DFT results

We ran r2SCAN on Li2SnSSe2 (Imm2) (remark: doubtful) and found that its average electron effective mass is 0.33 mₑ.

We ran HSE06 on Cl6FeIn (P-1) and found that its calculated band gap is 2.60 eV.

When Al3Ni2Ru (P4/mmm) is calculated with PBEsol, the density of states within about 0.2 eV of the Fermi energy is 0.383 states/eV per atom, the Voigt–Reuss–Hill shear modulus is 102.0 GPa, the polycrystalline Young's modulus (Hill) is 258.3 GPa, the second-order elastic constant C11 is 275.1 GPa, the second-order elastic constant C12 is 144.6 GPa and the second-order elastic constant C13 is 124.3 GPa.

When CsCuK4O2Se (P4/mmm) is calculated with MACE-MPA-0 (machine-learned potential), the Voigt–Reuss–Hill shear modulus is 8.48 GPa, the polycrystalline Young's modulus (Hill) is 22.32 GPa, the second-order elastic constant C11 is 36.46 GPa, the second-order elastic constant C12 is 9.05 GPa, the second-order elastic constant C13 is 9.63 GPa and the second-order elastic constant C33 is 55.57 GPa.

We ran HSE06+D3(BJ) on Br3IO4Sc4 (Cm) and found that its ω_max(Γ) of the simulation cell is 621.1 cm-1.

When Mn4Si3SnY2 (Amm2) is calculated with r2SCAN, the volume is 17.1 Å^3/atom.

When Rb2HfCl4Br2 (I4/m) is calculated with r2SCAN (remark: without LO-TO splitting), the highest Γ-point phonon frequency is 313 cm-1.

We ran HSE06 on Nb3Mo3CuAl (Pmm2) and found that its calculated band gap is 0.00 eV.